Calculated properties

In2GaAlO6 (P-6m2), +1.6% uniaxial strain along [0001] | SCAN (remark: doubtful) | hole mass (harmonic mean over directions): 2.140 m_e
Tl2SnSe3 (P-1) | mBJ | hole mass (harmonic mean over directions): 0.396 m_e
ordered In₀.₅Ga₀.₅AlO₃ (R3, No. 146) | DFT-r2SCAN (remark: doubtful) | hole mass (harmonic mean over directions): 1.762 m_e
ordered Cd₀.₅Zn₀.₅Ge₂O₅ (Amm2, No. 38), -2.4% biaxial strain in the (001) plane, other dimensions held | DFT-r2SCAN (remark: doubtful) | hole mass (harmonic mean over directions): 1.262 m_e
TlCuO (Cmcm, No. 63) | DFT-PBEsol (remark: doubtful: the gap is so narrow that the bands may be inverted) | hole mass (harmonic mean over directions): 0.552 m_e
TiWO₅ (Pmc2₁, No. 26), +1.5% shear strain between [001] and [010] | DFT-PBEsol (remark: doubtful: the cell may not be fully relaxed) | hole mass (harmonic mean over directions): 1.705 m_e
rutile TiO₂, -2% biaxial strain in the (001) plane | DFT-r2SCAN | hole mass (harmonic mean over directions): 1.847 m_e | energy relative to the unstrained cell: 10.95 meV/atom | mean in-plane stress, positive in tension: -8.224 GPa [expt.: unstrained TiO2 (anatase, I41/amd): hole mass 0.8 m_e (298 K)]
ordered Ga₀.₅Al₀.₅Sb (Pmc2₁, No. 26) | DFT (LDA) | hole mass (harmonic mean over directions): 0.106 m_e
ordered Ba₀.₅Sr₀.₅ZrO₃ (P4/mmm, No. 123) | optB88-vdW (remark: doubtful) | hole mass (harmonic mean over directions): 1.219 m_e
Sc₄YBN₆ (P3m1, No. 156) | DFT-PBEsol | hole mass (harmonic mean over directions): 2.764 m_e
tetragonal BaTiO3 (P4mm), -4.5% uniaxial strain along [001], other dimensions held | DFT-PBE (remark: doubtful) | hole mass (harmonic mean over directions): 1.162 m_e
La₂Zr₂O₇ (Fd3̄m, No. 227) | DFT-PBEsol (remark: doubtful) | hole mass (harmonic mean over directions): 0.803 m_e
TiRuO₃ (R3c, No. 161) | DFT (LDA) (remark: doubtful: the gap is so narrow that the bands may be inverted) | hole mass (harmonic mean over directions): 0.463 m_e
calomel (HgCl), +1% biaxial strain in the (100) plane | r²SCAN+D3(BJ) (remark: doubtful) | hole mass (harmonic mean over directions): 1.410 m_e
YAl₂BN₄ (P3m1, No. 156) | revTPSS | hole mass (harmonic mean over directions): 0.674 m_e
ordered Sr₀.₅Ca₀.₅TiO₃ (P4/mmm, No. 123), on the lattice of SrCaHf2O6 | rSCAN (remark: doubtful) | hole mass (harmonic mean over directions): 1.312 m_e